First-principles data

With DFT (r2SCAN), we obtain for an interstitial F atom (F_i) in tetragonal titanium niobium germanide Ti2NbGe2 (space group P4/mbm) an E_bind (single F interstitial) of 2.45 eV, a V(host + one F atom) − V(host) of 9.9 Å3 and a change in total cell magnetisation on addition of one fluorine atom of 0.00 μ_B. With r2SCAN+U, we obtain for an interstitial F atom (F_i) in triclinic HoY3Fe4Ge8O28 (space group P1) (remark: 4f moments left out) an E_bind (single F interstitial) of 0.76 eV, a V(host + one F atom) − V(host) of -5.3 Å3 and a change in total cell magnetisation on addition of one fluorine atom of 1 μ_B. Calculations on an interstitial F atom (F_i) in monoclinic wolframite scandium orthoniobate with DFT (r2SCAN) (remark: with the framework broken) yield an E_bind (single F interstitial) of -0.15 eV. With DFT (r2SCAN), we obtain for an interstitial F atom (F_i) in orthorhombic MnFe6Co5 intermetallic (space group Cmmm) an E_bind (single F interstitial) of -0.68 eV, a V(host + one F atom) − V(host) of 15.8 Å3 and a change in total cell magnetisation on addition of one fluorine atom of 2.32 μ_B. Calculations on an interstitial F atom (F_i) in orthorhombic hafnium germanide HfGe (space group Pnma) with DFT (r2SCAN) yield an E_bind (single F interstitial) of 1.36 eV, a V(host + one F atom) − V(host) of 10.6 Å3 and a change in total cell magnetisation on addition of one fluorine atom of 0.00 μ_B. With DFT (r2SCAN), we obtain for an interstitial F atom (F_i) in orthorhombic nickel silicide Ni5Si2 (space group Cccm) an E_bind (single F interstitial) of 0.41 eV, a V(host + one F atom) − V(host) of 8.5 Å3 and a change in total cell magnetisation on addition of one fluorine atom of 0.00 μ_B. With DFT (r2SCAN), we obtain for an interstitial F atom (F_i) in monoclinic hafnium arsenide Hf7As4 (space group C2/m) an E_bind (single F interstitial) of 3.45 eV, a V(host + one F atom) − V(host) of 9.5 Å3 and a change in total cell magnetisation on addition of one fluorine atom of -3.57 μ_B. With r2SCAN+rVV10, we obtain for an interstitial F atom (F_i) in tetragonal vanadium telluride VTe4 (space group P4/mcc) (remark: with the framework broken) an E_bind (single F interstitial) of 1.65 eV. With DFT (r2SCAN), we obtain for an interstitial F atom (F_i) in orthorhombic Pt5In intermetallic (space group Cmmm) an E_bind (single F interstitial) of -1.09 eV, a V(host + one F atom) − V(host) of 15.3 Å3 and a change in total cell magnetisation on addition of one fluorine atom of 0.00 μ_B. With DFT (r2SCAN), we obtain for an interstitial F atom (F_i) in orthorhombic Sc3PS2 (space group Immm) an E_bind (single F interstitial) of 2.60 eV, a V(host + one F atom) − V(host) of 13.4 Å3 and a change in total cell magnetisation on addition of one fluorine atom of 0.00 μ_B. Calculations on an interstitial F atom (F_i) in tetragonal Sc5SiS4 (space group I4/m) with DFT (r2SCAN) yield an E_bind (single F interstitial) of 2.87 eV, a V(host + one F atom) − V(host) of 13.3 Å3 and a change in total cell magnetisation on addition of one fluorine atom of 0.00 μ_B. With r2SCAN+U, we obtain for an interstitial F atom (F_i) in monoclinic Ca2Nd2FeNb3O14 (space group P2/c) (remark: with one O atom pushed out of its site, with the framework broken) an E_bind (single F interstitial) of 0.83 eV.